Calculated properties

HSE06 run on cuprite (red copper oxide), Cr substituting for Cu, 1 in 16 finished: calculated widest gap near the Fermi level = 0.985 eV, calculated gap between filled and empty levels = 0.985 eV, net spin moment of the cell = 5 μB, largest spin moment on one atom = 3.956 μB [lab value: undoped Cu2O (cuprite, Pn-3m): band gap = 2.2 eV]
M08-SO run on S (P3221), Pb substituting for S, 1 in 54 finished: calculated widest gap near the Fermi level = 4.970 eV, calculated gap between filled and empty levels = 4.970 eV [lab value: undoped S (Fddd): band gap = 2.65 eV (298 K)]
r2SCAN run on Al5GaP3Sb3 (Pm), In substituting for Al (site 4 of 5), 1 in 20 finished: calculated widest gap near the Fermi level = 0.819 eV, calculated gap between filled and empty levels = 0.819 eV
HSE06 run on CaO3Sr2 (P-3m1), Rb substituting for Sr, 1 in 8 finished: calculated widest gap near the Fermi level = 4.521 eV, calculated gap between filled and empty levels = 0.000 eV, net spin moment of the cell = 1 μB, largest spin moment on one atom = 0.128 μB
r2SCAN run on O5TaV (Pnma), Pb substituting for vanadium, 1 in 4 (remark: doubtful) finished: calculated widest gap near the Fermi level = 1.230 eV
DD-RSH-CAM run on Ca3Li4N6Si2 (C2/m), neutral Li vacancy, 30-atom cell finished: calculated widest gap near the Fermi level = 4.116 eV, calculated gap between filled and empty levels = 0.000 eV
HSE06 run on antiperovskite Ca3OSn, Se substituting for O, 1 in 7 finished: calculated widest gap near the Fermi level = 0.355 eV, calculated gap between filled and empty levels = 0.355 eV
HSE06 run on O5PbSr4 (I4), neutral O vacancy (5-fold site), 40-atom cell finished: calculated widest gap near the Fermi level = 2.093 eV, calculated gap between filled and empty levels = 2.093 eV
rev-vdW-DF2 run on Al2B3N6Sc (Cm) finished: calculated widest gap near the Fermi level = 2.932 eV, calculated gap between filled and empty levels = 2.932 eV
HLE16 run on FeLa2LiO6 (R-3), Ta substituting for La, 1 in 8 (remark: not the ground state) finished: calculated widest gap near the Fermi level = 0.597 eV, calculated gap between filled and empty levels = 0.000 eV
HSE06 run on Ga7AlP3As5 (Cm), N substituting for P (site 3 of 3), 1 in 6 finished: calculated widest gap near the Fermi level = 1.075 eV, calculated gap between filled and empty levels = 1.075 eV
HSE06 run on chalcopyrite silver aluminum ditelluride finished: calculated widest gap near the Fermi level = 2.091 eV, calculated gap between filled and empty levels = 2.091 eV [lab value: band gap = 2.27 eV (chalcopyrite, direct)]
PBEsol run on Ga3AlB3N7 (R3m) finished: calculated widest gap near the Fermi level = 2.626 eV, calculated gap between filled and empty levels = 2.626 eV
DSH run on ScBiFe2O6 (Amm2), neutral O vacancy (next to 2 Fe and 1 Sc), 30-atom cell (remark: not the ground state) finished: calculated widest gap near the Fermi level = 3.414 eV, calculated gap between filled and empty levels = 3.414 eV, net spin moment of the cell = 28 μB, largest spin moment on one atom = 4.210 μB
DD-r2SCANH run on Mg4N11PSc4Sn4 (P1), far pair finished: calculated widest gap near the Fermi level = 3.038 eV, calculated gap between filled and empty levels = 3.038 eV
r2SCANh run on Ge3Se5Sn3Te (P3m1) finished: calculated widest gap near the Fermi level = 0.547 eV, calculated gap between filled and empty levels = 0.547 eV
HSE06 run on zircon-type gadolinium orthovanadate, P substituting for O, 1 in 24 (remark: doubtful) finished: calculated widest gap near the Fermi level = 1.493 eV
HSE06 run on GaIn2N8Sc5 (Cm), C substituting for N (site 7 of 8), 1 in 32 finished: calculated widest gap near the Fermi level = 2.112 eV, calculated gap between filled and empty levels = 0.000 eV
HSE06 run on CoMn2O6, 2D sheet finished: calculated widest gap near the Fermi level = 2.884 eV, calculated gap between filled and empty levels = 2.884 eV, largest spin moment on one atom = 2.793 μB
r2SCANh run on chalcopyrite copper indium disulfide (I-42d) finished: calculated widest gap near the Fermi level = 1.030 eV, calculated gap between filled and empty levels = 1.030 eV [lab value: band gap = 1.53 eV (chalcopyrite, 300 K)]
DD-RSH-CAM run on CaO6Sr5 (C2/m), S substituting for O (site 2 of 2), 1 in 24 finished: calculated widest gap near the Fermi level = 6.138 eV, calculated gap between filled and empty levels = 6.138 eV
r2SCANh run on Al15GeIn8P24 (R3) finished: calculated widest gap near the Fermi level = 1.444 eV, calculated gap between filled and empty levels = 0.519 eV, largest spin moment on one atom = 0.155 μB
AM05 run on Na2YScSe4 (P2/m) finished: calculated widest gap near the Fermi level = 1.444 eV, calculated gap between filled and empty levels = 1.444 eV
HSE06 run on Sn4PtS2Se8 (P3m1) finished: calculated widest gap near the Fermi level = 0.676 eV, calculated gap between filled and empty levels = 0.676 eV
LDA run on MgCu2SiSe4 (Pmn21), Pb substituting for Cu, 1 in 8 finished: calculated widest gap near the Fermi level = 0.719 eV, calculated gap between filled and empty levels = 0.000 eV
HSE06 run on BrMnS2Sb (C2/m), Cr substituting for Mn (next to 4 Br and 2 S), 25% Cr (remark: doubtful) finished: calculated widest gap near the Fermi level = 1.653 eV
HSE06 run on S4TeZr, neutral Te vacancy in a sheet, 36-atom cell finished: calculated widest gap near the Fermi level = 1.461 eV, calculated gap between filled and empty levels = 0.130 eV
r2SCANh run on BaHLiO (P4/nmm) finished: calculated widest gap near the Fermi level = 3.348 eV, calculated gap between filled and empty levels = 3.348 eV
r2SCAN run on ordered In0.5Al0.5N (Pmm2), Cd substituting for In (site 1 of 2), 1 in 12 (remark: doubtful: the moment doesn't fit the electron count, so bands are partly filled on this k-mesh) finished: calculated widest gap near the Fermi level = 0.860 eV, calculated gap between filled and empty levels = 0.000 eV [lab value: In0.5Al0.5N (alloy, wurtzite, P63mc): optical gap = 2.56 eV (film, sputtered on sapphire, degenerate n-type 10^20-10^21 cm-3, Burstein-Moss shifted)]
HSEsol run on As2BaLi2 (I4/mmm) finished: calculated widest gap near the Fermi level = 0.506 eV, calculated gap between filled and empty levels = 0.506 eV
HSE06 run on AlHLiO5P (P-1), neutral Li-on-Al antisite defect (site 1 of 2), 36-atom cell finished: calculated widest gap near the Fermi level = 7.024 eV, calculated gap between filled and empty levels = 0.205 eV, net spin moment of the cell = 2 μB, largest spin moment on one atom = 0.346 μB
HSE06 run on KAsSeO6 (P312) finished: calculated widest gap near the Fermi level = 4.761 eV, calculated gap between filled and empty levels = 4.761 eV